An arsenic-for-phosphorus substitution (As_P) (site 3 of 3) in a sheet of SiP (1 in 18) was studied in AM05 (remark: doubtful: it includes the strain energy of another functional's geometry), where its substitution energy equals 0.16 eV. PtNiAl₂(110) (space group Pmmm, orthorhombic) (4.2 Å film) was studied in PBE (remark: doubtful), where its electronic DOS in a window of about ±0.2 eV centered on the Fermi energy equals 0.597 states/eV per atom.